Computed values

Compound	Symmetry	Case	Method	Remark	Result
InGaZnO4	P2/m	Hf on In's site next to interstitial O, with its cations ordered, on the In site with 6 O neighbours at a mean 2.19 Å, net spin 0 μB at charge +1 and 1 μB at charge 0, in a metastable form at charge +1	HISS	one charge is never the lowest (negative U)	generalised configuration coordinate offset ΔQ between the +1 and 0 charge states 4.27 amu^½ Å; largest atomic displacement between the +1 and 0 charge states 0.32 Å
ordered Hf0.5Zr0.5O2	Pc	vacant oxygen site complexed with lanthanum incorporated on the zirconium sublattice (Va_O–La_Zr), on the O site with 1 Hf + 2 Zr neighbours at a mean 2.11 Å, net spin 1 μB at charge 0 and 0 μB at charge -1	HISS	-	generalised configuration coordinate offset ΔQ between the 0 and -1 charge states 2.20 amu^½ Å; largest atomic displacement between the 0 and -1 charge states 0.13 Å
zinc-blende GaAs	-	nitrogen interstitial defect (N_i), net spin 1 μB at charge 0 and 0 μB at charge -1	HISS	-	generalised configuration coordinate offset ΔQ between the 0 and -1 charge states 5.27 amu^½ Å; largest atomic displacement between the 0 and -1 charge states 0.53 Å
Ga vacancy (V_Ga) near the Al2O3/Ga-terminated GaAs(001) interface	-	3.2 Å into the GaAs from interface 1, the upper cation-terminated (001) face of GaAs against Al2O3, at a site bonded to 4 As	hybrid DFT (HSE06)	one site in one model; includes a wider rearrangement of the stack; the defect moves or rebonds away from this site; not converged with the cell's size; this method missed its lab check; includes rebonding	mass-weighted structural difference between the equilibrium geometries in charge states +3 and +1 11.2 amu^½ Å
zinc-blende SiC	-	zinc incorporated on the silicon sublattice (Zn_Si), net spin 1 μB at charge -1 and 0 μB at charge -2	hybrid DFT (HSE06)	-	generalised configuration coordinate offset ΔQ between the -1 and -2 charge states 1.02 amu^½ Å; largest atomic displacement between the -1 and -2 charge states 0.09 Å
O vacancy near the interface of amorphous Al2O3 on monolayer WSe2	-	4.8 Å into the amorphous Al2O3 from interface 1, at a site bonded to 3 Al	HSE06+D3(BJ)	one site in one model; a metastable level; this method missed its lab check; includes rebonding	mass-weighted structural difference between the equilibrium geometries in charge states +1 and 0 8.0 amu^½ Å
c-In2O3	-	zinc incorporated on the indium sublattice (Zn_In), on the In site with 6 O neighbours at a mean 2.19 Å, net spin 1 μB at charge 0 and 0 μB at charge -1, in a metastable form at charge 0	HISS	the same atoms are lower as another defect	generalised configuration coordinate offset ΔQ between the 0 and -1 charge states 3.39 amu^½ Å; largest atomic displacement between the 0 and -1 charge states 0.29 Å
zinc-blende InP	-	bismuth incorporated on the indium sublattice (Bi_In), net spin 1 μB at charge +1 and 0 μB at charge 0	HISS	-	generalised configuration coordinate offset ΔQ between the +1 and 0 charge states 1.46 amu^½ Å; largest atomic displacement between the +1 and 0 charge states 0.06 Å
wurtzite GaN	P6_3mc	nitrogen interstitial complexed with a hydrogen interstitial defect (N_i–H_i), net spin 1 μB at charge +1 and 0 μB at charge 0	DD-r²SCAN	-	generalised configuration coordinate offset ΔQ between the +1 and 0 charge states 2.21 amu^½ Å; largest atomic displacement between the +1 and 0 charge states 0.29 Å
interstitial oxygen near the 4H-SiC(11-20)/SiO2 interface	-	7.4 Å into the 4H-SiC from interface 2, bonded to 1 C + 1 Si at charge 0, bonded to 4 Si at charge -2	hybrid DFT (HSE06)	one site in one model; this method missed its lab check; includes rebonding	mass-weighted structural difference between the equilibrium geometries in charge states 0 and -2 10.6 amu^½ Å
diamond cubic Si	Fd-3m	substitutional selenium complexed with substitutional germanium (Se_Si–Ge_Si), net spin 1 μB at charge +1 and 0 μB at charge 0	DD-r²SCAN	-	generalised configuration coordinate offset ΔQ between the +1 and 0 charge states 0.37 amu^½ Å; largest atomic displacement between the +1 and 0 charge states 0.02 Å
cubic Y2O3	-	bismuth incorporated on the yttrium sublattice (Bi_Y), on the Y site with 6 O neighbours at a mean 2.28 Å, net spin 0 μB at charge +2 and 1 μB at charge +1	HISS	one charge is never the lowest (negative U)	generalised configuration coordinate offset ΔQ between the +2 and +1 charge states 1.72 amu^½ Å; largest atomic displacement between the +2 and +1 charge states 0.15 Å
cubic diamond (C)	-	boron-vacancy complex (Va_C–B_C), net spin 1 μB at charge -2 and 0 μB at charge -3	HISS	the pair isn't bound at some charges; an unsure charge correction	generalised configuration coordinate offset ΔQ between the -2 and -3 charge states 0.63 amu^½ Å; largest atomic displacement between the -2 and -3 charge states 0.13 Å
α-quartz SiO2	P3221	Mg on Si's site next to interstitial Li, net spin 1 μB at charge 0 and 0 μB at charge -1	HISS	-	generalised configuration coordinate offset ΔQ between the 0 and -1 charge states 2.16 amu^½ Å; largest atomic displacement between the 0 and -1 charge states 0.19 Å
near-interfacial H_i defect in an a-HfO2/a-SiO2 stack	-	3.4 Å into the amorphous SiO2 from interface 1, bonded to 1 O at charge +1, bonded to 1 Si at charge -1	hybrid DFT (HSE06)	one site in one model; a metastable level; this method missed its lab check; includes rebonding	mass-weighted structural difference between the equilibrium geometries in charge states +1 and 0 11.1 amu^½ Å
MgO	Fm-3m	Co on Mg's site, net spin 1 μB at charge +2 and 0 μB at charge +1	HISS	the spin is unsure	generalised configuration coordinate offset ΔQ between the +2 and +1 charge states 1.00 amu^½ Å; largest atomic displacement between the +2 and +1 charge states 0.07 Å
antiferrodistortive TiSrO3	-	ruthenium incorporated on the titanium sublattice (Ru_Ti), net spin 2 μB at charge 0 and 1 μB at charge -1	DFT (r2SCAN)	depends on the cell's size; may include a distortion of the host itself	generalised configuration coordinate offset ΔQ between the 0 and -1 charge states 1.59 amu^½ Å; largest atomic displacement between the 0 and -1 charge states 0.08 Å
2H-WSe2	P6_3/mmc	rhenium incorporated on the tungsten sublattice (Re_W), net spin 0 μB at charge +1 and 1 μB at charge 0	DFT (r2SCAN)	-	generalised configuration coordinate offset ΔQ between the +1 and 0 charge states 2.89 amu^½ Å; largest atomic displacement between the +1 and 0 charge states 0.15 Å
β-Ga2O3	C2/m	interstitial O, net spin 0 μB at charge 0 and 1 μB at charge -1, in a metastable form at charge 0	hybrid DFT (HSE06)	one charge is never the lowest (negative U)	generalised configuration coordinate offset ΔQ between the 0 and -1 charge states 6.01 amu^½ Å; largest atomic displacement between the 0 and -1 charge states 0.89 Å
corundum (Al2O3)	-	tantalum interstitial defect (Ta_i), net spin 2 μB at charge -1 and 1 μB at charge -2, in a metastable form at charge -2	DD-r²SCAN	one charge is never the lowest (negative U); the spin is unsure	generalised configuration coordinate offset ΔQ between the -1 and -2 charge states 1.67 amu^½ Å; largest atomic displacement between the -1 and -2 charge states 0.13 Å
anatase TiO2	I4_1/amd	magnesium incorporated on the titanium sublattice (Mg_Ti), net spin 1 μB at charge +1 and 0 μB at charge 0	HISS	the same atoms are lower as another defect	generalised configuration coordinate offset ΔQ between the +1 and 0 charge states 2.72 amu^½ Å; largest atomic displacement between the +1 and 0 charge states 0.23 Å
interstitial O near the amorphous-SiO2-on-amorphous-InGaZnO4 interface (model 2)	-	1.9 Å into the amorphous SiO2 from interface 2, bonded to 1 O at charge +1, bonded to 1 In + 1 Si at charge -2	hybrid DFT (HSE06)	one site in one model; a metastable level; includes a wider rearrangement of the stack; the defect moves or rebonds away from this site; not converged with the cell's size; this method missed its lab check; includes rebonding	mass-weighted structural difference between the equilibrium geometries in charge states 0 and -1 25.7 amu^½ Å
Si2N2O	Cmc21	Cu on Si's site, net spin 1 μB at charge -2 and 0 μB at charge -3	DFT (r2SCAN)	-	generalised configuration coordinate offset ΔQ between the -2 and -3 charge states 2.79 amu^½ Å; largest atomic displacement between the -2 and -3 charge states 0.27 Å
monoclinic ZrO2	P21/c	Ni on Zr's site, net spin 1 μB at charge -1 and 2 μB at charge -2	hybrid DFT (HSE06)	-	generalised configuration coordinate offset ΔQ between the -1 and -2 charge states 2.17 amu^½ Å; largest atomic displacement between the -1 and -2 charge states 0.24 Å